When LaZn<sub>5</sub>Ga<sub>2</sub> (Immm, #71) is calculated with DFT-r2SCAN, the formation energy per atom is -0.3 eV atom⁻¹.